Calculated properties

With HSE, we obtain for a pair made of a substitutional Al atom and a substitutional N atom in diamond (C) (charge +1, spin 1/2, about Cs symmetry, nucleus: C with 3 C at 1.49 to 1.51 Å and 1 Al at 1.79 Å, with the most spin, mean of 2 alike) (remark: probably depends on the cell's size) a ¹³C Fermi contact term a of 21.7 MHz, an axial component b of the carbon-13 hyperfine tensor (A∥ = a + 2b) of 21.1 MHz, a local spin population from Voronoi analysis of 0.165 electrons, a Ns↑ − Ns↓ in the atom's PAW sphere of 0.006 electrons and a l = 1 component of the spin population in the atom's PAW sphere of 0.113 electrons. Calculations on a pair made of P at the C position and Sc at the Si position in 4H-SiC (P63mc) (4H polytype, charge +1, spin 1/2, on the quasi-cubic site of C and the quasi-cubic site of Si, about Cs symmetry, nucleus: C with 4 Si at 1.87 to 1.90 Å, 2.77 Å from the atom with the most spin, mean of 2 alike) with PBEsol on HSE06 geometries yield a ¹³C Fermi contact term a of 10.6 MHz, an axial component b of the carbon-13 hyperfine tensor (A∥ = a + 2b) of 6.97 MHz and a local spin population from Voronoi analysis of 0.065 electrons.